Computed values

- (0001)-oriented SnAt$_2$ surface (space group P-3m1): r2SCAN surface energy γ 0.03 J/m²
- (101)-oriented ordered Rb$_{0.75}$Li$_{0.25}$O$_2$ surface (space group I4/mmm): r2SCAN (remark: perhaps lowered by a distortion) surface energy γ 0.31 J/m²
- (101)-oriented Cu$_2$Ni$_3$O$_5$ surface (space group C2/m): r2SCAN+U surface energy γ 0.75 J/m²
- (10-14)-oriented TiVN$_2$ surface (space group R-3m): r2SCAN surface energy γ 1.52 J/m²
- (103)-oriented ordered CdTe$_{0.5}$S$_{0.5}$ surface (space group I-42d): r2SCAN+rVV10 surface energy γ 0.56 J/m²
- (10-11)-oriented LiCrTc$_2$O$_6$ surface (space group R3): r2SCAN+U (remark: may be polar) surface energy γ 1.70 J/m²
- CrSi2 (space group I4/mmm), (101) surface, no spin: PBEsol surface energy γ 2.57 J/m²
- (100)-oriented NaLiHgO$_2$ surface (space group P4/nmm): r2SCAN surface energy γ 0.49 J/m²
- MgZnSnSb2Te (space group P3m1), (10-11) surface: r2SCAN+rVV10 surface energy γ 0.59 J/m²
- (001)-oriented FeWCl$_6$ surface (space group Pmma): r2SCAN+U+rVV10 (remark: perhaps lowered by a distortion) surface energy γ 0.13 J/m²
- Na3In3Sn5 (space group P-43m), (210) surface: r2SCAN+rVV10 (remark: perhaps lowered by a distortion) surface energy γ 0.61 J/m²
- (30-2)-oriented Fe$_7$Co$_3$Al$_{10}$ surface (space group P2/m): PBEsol surface energy γ 2.30 J/m²